At the r2SCAN+D3(BJ)-ATM level, HfZrP2I2 (Pm) shows an average ε_∞ of 9.380 and a long-wavelength index of refraction (isotropic average) of 3.063.

According to PBEsol, ordered In0.25Ga0.75As0.25P0.25Sb0.5 (Cm) has a volume of 26.2 Å³/atom.

According to r2SCAN+D3(BJ), the neutral v_S defect (site 1 of 3) in ordered Hf0.75Ti0.25S2 (P2/m) (24-atom supercell, elemental reference states) has a formation enthalpy of 3.47 eV.

According to optB86b-vdW, the (111) surface of HfRh3 (Pm-3m) (4.5 Å film) has a vacuum work function of 4.77 eV.

At the BLYP level, the (001) surface of θ-Al2O3 (C2/m) (16.5 Å slab) shows an ionisation energy of 6.37 eV.

At the vdW-DF-cx level, the (010) surface of CrTiHfN3 (Imm2) (4.3 Å slab) shows a vacuum work function of 3.36 eV.

In experiments on AlAs (zincblende, F-43m), the electron affinity is 3.5 eV (298 K). At the PBEsol level, the (110) surface of AlAs (6.1 Å slab) shows a CBM depth below vacuum of 5.19 eV.

According to r²SCAN, the Si_In defect (site 2 of 2) in Sc2In2Al3N7 (R3m) (16.7% Si substitution) has a unit-cell edge length a of 3.071 Å, a lattice parameter c of 52.65 Å, a mean distance between the dopant and its 6 nearest neighbours of 1.974 Å and a relative change in mean atomic volume of -1.822 %.

According to PBEsol, the (100) surface of YTaO4 (P21) (5.1 Å film) has a specific surface energy of 1.15 J/m².

According to r²SCAN, the neutral v_Ti defect in a sheet of TiGaCl6 (supercell of 32 atoms) has a CBM depth below vacuum of 5.80 eV.

According to LAK, the (101) surface of TlSe (I4/mcm) (10.3 Å slab) has a CBM depth below vacuum of 4.28 eV.

According to r²SCAN, the In_Ni defect in ilmenite NiTiO3 (on 1 of 8 sublattice sites) (remark: not the ground state) has a net μ_spin per cell of 13 Bohr magnetons and a largest local magnetic moment (spin contribution) of 1.602 Bohr magnetons.

At the PBEsol level, the (010) surface of NbVO5 (Cm) (7.4 Å slab) shows a CBM depth below vacuum of 5.07 eV.

At the PBE level, TaRu2Al (P4/mmm) shows a mean Fermi speed of 4.469 10⁵ m/s, a modulus of rigidity (Hill average) of 119.6 GPa, a VRH Young's modulus of 305.7 GPa, an elastic stiffness constant C11 of 392.6 GPa, an elastic stiffness constant C12 of 149.4 GPa and an elastic stiffness constant C13 of 140.8 GPa.

According to PET-OMat-S (machine-learned potential), the (110) surface of LiSi2N3 (Cmc21) (13.7 Å film) has a specific surface energy of 1.62 J/m².

At the r²SCAN level, TaNbC (P31m) shows a mass per unit volume of 11.36 g cm⁻³, a mean nearest-neighbour distance of 2.182 Å, a unit-cell edge length a of 5.420 Å, a lattice parameter c of 4.929 Å and an average distance between C and its 6 nearest neighbours of 2.189 Å.